Simulation summary

Crystal, Symmetry, Case, Functional, Remark, Result
Mg2CuAl (110), P4mm, 6.4 Å thick film, hybrid DFT (HSE06), doubtful, electronic density of states near the Fermi level (within about 0.2 eV) 0.306 states/eV per atom
Pd4Te (001), P-421c, 11.5 Å thick film, DFT (PBEsol), -, E_vac − EF 4.8 eV
TiMoAlC (11-20), P63mc, 6.0 Å thick film, DFT (PBEsol), -, electronic density of states near the Fermi level (within about 0.2 eV) 0.670 states/eV per atom
MnPd5S, P4/mmm, "Mg substituting for Mn, 1 in 4", SevenNet-0 (machine-learned potential), -, substitution energy E_sub -1.4 eV
Au8CuGe2, C2/m, "(010) surface, 10.6 Å film", HISS, doubtful: it includes the strain energy of another functional's geometry, surface energy σ 0.9 J m-2
CaMgSb2, -, "(100) film, about 9 Å thick ({100} on the underlying tetragonal axes), with Zn for the outermost Mg", hybrid DFT (HSE06), -, computed minimum vertical band gap 0.641 eV
kesterite Cu2ZnGeTe4, -, -, HISS, doubtful, computed width of the largest electronic gap close to EF 0.778 eV
Hf5TaAg2, P-4m2, -, DFT (r2SCAN), -, computed E_gap 0.0 eV